HSE run on alpha-quartz SiO2 (P3221), B on Si's site next to Mg on Si's site, charge 0, spin 1/2, about C1 symmetry finished: combined contribution of all boron atoms to the net spin magnetisation = 0.00 electrons, combined contribution of all magnesium atoms to the net spin magnetisation = 0.00 electrons, combined contribution of all oxygen atoms to the net spin magnetisation = 1.00 electrons, combined contribution of all silicon atoms to the net spin magnetisation = 0.00 electrons